According to LDA, Co3Ta8Si (P422) (remark: doubtful: it includes the strain energy of another functional's geometry) has a mixing enthalpy with respect to I4/mcm Ta2Si and I4/mcm Ta2Co of -2.452 meV atom⁻¹.